DFT results

With rev-vdW-DF2, we obtain for the reaction SiCl3CH3* → CH3* + SiCl3* on Si-terminated hexagonal MoSi2(10-11) a dTS(C-Si), breaking bond of 2.50 Å, an absolute value of the transition-state imaginary frequency, frozen slab of 351 cm⁻¹, a net Bader charge of the adsorbate at the transition state of -0.39 e and a ZPVE correction to the forward barrier height of -0.07 eV. Calculations on the reaction O-H* + MoO2Cl2 → O-MoO2Cl* + HCl at a full inhibitor layer of hexamethyldisilazane (bound by SiMe3(NHSiMe3) + H* → SiC3H9* + SiC3H11N; 2.7 per nm²) on amorphous Al2O3 with 7.2 OH per nm² (1.11 nm² cell, gas at 10 Pa) with transition-state theory on rev-vdW-DF2//r2SCAN+rVV10 (remark: not checked against measurements; from a constrained structure, not a true saddle; one patch of a glass that a learned potential made; the products lie above the transition state; the slab has a lower form; with estimated vibrations) yield a log10 of net reaction events per site per second at 250 °C, disregarding competing reactions of -2.4, a log10 of net reaction events per site per second at 400 °C, disregarding competing reactions of -1.9 and a log10 of net reaction events per site per second at 550 °C, disregarding competing reactions of -1.6. Calculations on Cr-substituted Pbca ZrO₂ (antipolar orthorhombic), Cr/(all cations) = 6.25%, compensating O vacancy site fraction = 1.56% (stress-free, one quasi-random Zr30Cr2O63 cell) with HSE06 on r2SCAN+rVV10 geometries (remark: not checked against measurements) yield an energy relative to the polar o-phase (Pca2_1) of 1.2 meV per formula unit. Calculations on a Ga atom (bonded to 5 O; 3.53 Å from the defect) at an O vacancy holding one H (charge -1; as H on metal; the missing O was bonded to 1 Ga and 3 Zn; nearest metals Zn at 2.0 Å, Ga at 2.0 Å, In at 2.1 Å, Zn at 2.8 Å and Ga at 2.9 Å) in amorphous InGaZnO₄ generated with a cooling rate of 3 K/ps with r²SCAN (remark: such values missed their lab check; a learned potential made the glass; metals trap two of the electrons, and in HSE06 such forms are almost never as stable as charge +1) yield a ⁷¹Ga quadrupole coupling C_Q (eQV_zz/h) of -19.9 MHz and a η (EFG) of 0.33. With optB88-vdW//rev-vdW-DF2, we obtain for the reaction H2O* + O* → 2 OH* on Ru(0001) precovered with 9.8 CO per nm² (1.02 nm² cell) (remark: not checked against measurements) a reaction energy E_rxn, non-interacting separate adsorbates of 0.11 eV. With DD-r2SCAN, we obtain for the S–Sn complex (S_Si–Sn_Si) in diamond cubic Si (Fd3̄m) (net spin 0 μB at charge +2 and 1 μB at charge +1) (remark: such values missed their lab check) a Franck–Condon energy EFC in final charge state +2, from the ground-state geometry of initial charge state +1 of 0.04 eV, a Huang–Rhys factor in charge state +2, starting from the geometry of charge state +1 of 1.7, an accepting-mode phonon energy ħΩ for charge state +2, along the +2/+1 configuration coordinate of 23 meV, a Franck–Condon energy EFC in final charge state +1, from the ground-state geometry of initial charge state +2 of 0.04 eV, a Huang–Rhys factor in charge state +1, starting from the geometry of charge state +2 of 1.6 and an accepting-mode phonon energy ħΩ for charge state +1, along the +2/+1 configuration coordinate of 22 meV. Calculations on the conversion of HF + B(OH)₂(OB(OH)₂) to BF(OH)₂ + B(OH)₃ in water (undissociated molecules at 1 mol/L in pure water, no explicit solvent) with DLPNO-CCSD(T)/CBS//B3LYP-D4 plus ωB97M-V/SMD solvation (remark: ωB97M-V favors borates' fluorination far too much, to judge by measurements; the continuum hydrates HF too weakly) yield a Gibbs free energy of reaction at 25 °C of -31.3 kJ/mol. With LC-ωPBE-D3(BJ)/SMD//B3LYP-D4 with no outer waters, we obtain for the aqueous conversion of [MoO2(C7H5O3)(OH)(H2O)] (distorted octahedral, singlet, ligand bound by 1 carboxyl O and 1 phenolic O, protonated at carboxyl O) to [MoO2(C7H5O3)(OH)] (trigonal bipyramidal, singlet, ligand bound by 1 carboxyl O and 1 phenolic O, protonated at carboxyl O) (balanced by liquid water; ligand, in any protonation state: salicylate) (remark: not checked against measurements) a standard ΔG at 25 °C of 1.2 kJ/mol. With r2SCAN-D4//ωB97X-D3(BJ), we obtain for the reaction SeO₂Cl(g) + e⁻ → SeO₂⁻(g) + Cl(g) (remark: not checked against measurements) a thermochemical threshold at 0 K of -0.99 eV. Calculations on the reaction N-H* + Ta(NMe2)5 → N-Ta(NMe2)4* + HNMe2 (first ligand exchange) on β-Si3N4(0001) with 6.0 NH2 and 6.0 NH per nm² (1.50 nm² cell) with rev-vdW-DF2//r2SCAN+rVV10 (remark: r2SCAN+rVV10 missed its lab check on barriers) yield an activation energy with respect to the adsorbed reactant of 1.62 eV, an apparent activation energy (TS relative to the separated reactants) of 1.03 eV and an activation energy of the reverse reaction starting from the adsorbed products of 0.43 eV. With r2SCAN-D4//PBE0-D3(BJ), we obtain for the gas-phase reaction [AlMe2I]2 → 2 AlMe2I a dissociation enthalpy at 298 K of 112.7 kJ/mol. With harmonic transition-state theory on optB88-vdW//rev-vdW-DF2, we obtain for the reaction Cu(dmap)2* → Cu(CH3N(CH3)CH2C(CH3)O)(dmap)* + H* on Al-terminated θ-CuAl2(001) precovered with 1.1 dmap per nm² (1.83 nm² cell, dmap: 1-dimethylamino-2-propoxide) (remark: the same calculation in rev-vdW-DF2 missed its lab check on clean surfaces' barriers; the surface itself rearranges; may be too fast, as any rise to the separated fragments isn't counted) a 200 °C forward rate constant, log10(k/s⁻¹) of -0.5, a 300 °C forward rate constant, log10(k/s⁻¹) of 2.0, a 400 °C forward rate constant, log10(k/s⁻¹) of 3.7 and a log₁₀ of the reaction probability per gas-surface collision at 300 °C, without blocking by the layer of 0.0. Calculations on an In atom (bonded to 6 O at 2.06 to 2.38 Å) in a-InZnO (In:Zn = 1:1) (defect-free, quenched sample 1) with r2SCAN with semicore states (remark: such values missed their lab check, which had only other elements; a learned potential made the glass; the sign means little, as η is near 1) yield a ¹¹⁵In nuclear quadrupole coupling constant (C_Q) of -78 MHz. Calculations on Zn(C₂H₅)(hfac) adsorbed on the Ir(111) surface (hfac: hexafluoroacetylacetonate) with rev-vdW-DF2 (remark: some starts fell apart, so it may be short-lived) yield a longest O-C bond length in the adsorbate of 1.41 Å and a longest C-F bond length in the adsorbate of 1.37 Å. Calculations on an O vacancy holding two H in amorphous In-Ga oxide (In:Ga = 2:1) (mean over sites) with r²SCAN (remark: a learned potential made the glass; not checked against measurements; only 4 of 8 sites gave a value) yield a reaction energy per H for filling the vacancy from H₂ gas (negative = favorable), charge state 0 when empty and 0 when filled, Fermi level at the CBM of 0.14 eV and a reaction energy per H for filling the vacancy from H₂ gas (negative = favorable), charge state +2 when empty and 0 when filled, Fermi level at the CBM of 0.70 eV. With r²SCAN, we obtain for a Ga atom (bonded to 4 O at 1.83 to 1.92 Å) (the higher in coupling of 2 such) in amorphous In-Ga-Zn oxide (In:Ga:Zn = 1:3:6) (defect-free, quenched sample 1) (remark: such values missed their lab check; a learned potential made the glass) a ⁷¹Ga quadrupole coupling C_Q (eQV_zz/h) of 20.9 MHz and a η (EFG) of 0.89. With optB88-vdW//r2SCAN+rVV10, we obtain for MoCl5 adsorbed on a full inhibitor layer of butylamine (bound by BuNH2 → C4H10N* + ½ H2; 5.6 per nm²) on clean (100)-oriented TiN surface (1.78 nm² cell) (remark: not checked against measurements; the adsorbed precursor is ionized, so this holds only at about one per cell) an energy of molecular adsorption, with negative values meaning bound of -1.49 eV. With PBEsol on HSE06 geometries, we obtain for Ru on Hf's site in monoclinic HfO2 (P21/c) (charge -3, spin 1/2, about C1 symmetry, nucleus: O with 3 Hf at 2.04 to 2.13 Å, 3.14 Å from the atom with the most spin) (remark: this charge is never the stable one) an isotropic ¹⁷O HFCC of -2.23 MHz, a ¹⁷O dipolar hyperfine coupling T (A∥ = a_iso + 2T) of -0.59 MHz and an atomic spin population (Voronoi partitioning) of 0.005 electrons. With HSE06+rVV10 on r2SCAN+rVV10 geometries, we obtain for one Au atom on free-standing graphene with a divacancy whose 4 rim atoms are alternately substituted by N and O (remark: not checked against measurements) a barrier to cross the sheet from its landing position of 0.88 eV. Calculations on Mg/Ta co-substituted rutile TiO₂ (1 Mg and 2 Ta per 8 f.u., each replacing one Ti) (lowest arrangement found, stress-free, space group Imm2) with HSE06 on r2SCAN+rVV10 geometries (remark: not checked against measurements) yield a computed E_gap of 3.63 eV. With HSE06 on r2SCAN+rVV10 geometries, we obtain for the 180° domain wall on (100) in polar orthorhombic (Pca21) ZrO₂ (with the tetragonal pattern kept and the polar layers in register, strained across the polar axis by -1.5% along a and 0% along b) (remark: not checked against measurements) a domain wall energy of 166.3 mJ/m² and a barrier for rigid one-step wall motion, O staying in its cation tetrahedron of 63.4 mJ/m². With a collision-limit estimate on PBE0-D3(BJ), we obtain for the gas-phase reaction SeCl(NiPr2) → SeCl + NiPr2 (remark: not checked against measurements) a log₁₀ of the upper-bound high-pressure-limit rate coefficient in s⁻¹ at 200 °C of -5.7, a log₁₀ of the upper-bound high-pressure-limit rate coefficient in s⁻¹ at 300 °C of -1.4 and a log₁₀ of the upper-bound high-pressure-limit rate coefficient in s⁻¹ at 400 °C of 1.6. Calculations on the reaction Ti(NMe2)4 → Ti(NMe2)3* + NMe2* (dissociative adsorption) on clean W(110) (1.13 nm² cell) with r2SCAN+rVV10 yield a q_Bader of the reacting Ti atom at the TS of 1.76 e and a q_Bader of the reacting N atom at the TS of -1.22 e. With ωB97X-D3(BJ), we obtain for gaseous EtNH2⁺ (doublet, cation of: ethylamine) a vibrational zero-point energy of 2.460 eV.